Formula	Symmetry	Case	Method	Remark	E_vac − E_F [eV]
β-molybdenum digermanide (100) surface	I4/mmm, #139	8.2 Å thick	HSE06	-	4.81
Ag2 Pt3 (110) surface	I4/mmm, #139	3.9 Å thick	HSE06	-	5.19
Mg3Y2Co2	Cmmm	(100) surface, 9.3 Å film	HISS	-	3.32
Al1 Au5 (10-10) surface	P-62m, #189	17.2 Å thick	HSE06	-	4.75
Cu2 Pd1 Pt1 (110) surface	Fm-3m, #225	4.2 Å thick	r2SCAN+SOC	-	5.15
Nb4VMn5	P4/mmm	(110) surface, 8.5 Å film	r²SCAN	doubtful	4.43
TaAl6	I4/mmm	(001) surface, 14.3 Å film	HSE06	-	4.50
C4 Nb1 Ta2 W1 (110) surface	P4mm, #99	8.8 Å thick	HSE06	-	3.68
IrCoGe4	P4/mmm	(101) surface, 13.3 Å film	LDA	-	4.87
ScRhSi3	Cmmm	(100) surface, 7.8 Å film	r²SCAN	-	4.64
Ge1 Hf2 Mn3 (10-10) surface	P6₃/mmc, #194	8.5 Å thick	r²SCAN	doubtful	4.18
Ga2 S2 Te1	R-3m, #166	two-dimensional structure, 2-layer slab	rVV10	-	5.45
WCr8	I4/mmm	(110) surface, 12.1 Å film	TASK	-	4.45
La1 O2 Y1	-	(11-20)-oriented film, ca. 13 Å thick, in the ordered crystal's own setting, outermost La sites occupied by Lu	HSE06	-	2.42
W4Mo3	C2/m	(001) surface, 10.4 Å film	BEEF-vdW	-	4.32
ReOF2	-	neutral F vacancy (site 2 of 2) in a sheet, 32-atom cell	HSE06	doubtful	7.01